r²SCAN+U run on Ag2Na2KF5 (space group R3m) finished: E_form = -2.22 eV atom⁻¹
r²SCAN+U run on PdCoK2F6 (space group P4/mmm) finished: E_form = -2.40 eV atom⁻¹
DFT-r2SCAN run on scandium oxide (space group R-3c), without spin polarization finished: E_form = -3.82 eV atom⁻¹ [experiment: Sc2O3 (C-type, Ia-3): formation enthalpy -1906 kJ/mol]
DFT-r2SCAN run on CsBrF2 (space group P4/mmm) finished: E_form = -1.87 eV atom⁻¹
r²SCAN+U run on MnTl2I6 (space group P4/mnc) finished: E_form = -0.53 eV atom⁻¹
r²SCAN+U run on Co3BaO4 (space group P2/m) finished: E_form = -1.55 eV atom⁻¹
DFT-r2SCAN run on Tc3P (space group Pnma) finished: E_form = -0.30 eV atom⁻¹
DFT-r2SCAN run on AgHoSe2 (space group R3m) finished: E_form = -1.40 eV atom⁻¹
r²SCAN+U run on Rb3Mn4F12 (space group P4/mmm) finished: E_form = -2.99 eV atom⁻¹
DFT-r2SCAN run on MnCs2Se2 (space group Ibam) finished: E_form = -1.31 eV atom⁻¹
r²SCAN+rVV10 run on Rb2Mn3Te4 (space group P42/mcm) finished: E_form = -0.91 eV atom⁻¹
DFT-r2SCAN run on Au2MgY (space group Fm-3m) finished: E_form = -0.81 eV atom⁻¹
r²SCAN+rVV10 run on RuCa2O3Cl (space group Pmc21) finished: E_form = -2.21 eV atom⁻¹
DFT-r2SCAN run on CrVO3 (space group R-3) finished: E_form = -2.54 eV atom⁻¹
DFT-r2SCAN run on CuLi2AsO4 (space group Pmn21) finished: E_form = -1.63 eV atom⁻¹
DFT-r2SCAN run on SnRu (space group P213) finished: E_form = -0.04 eV atom⁻¹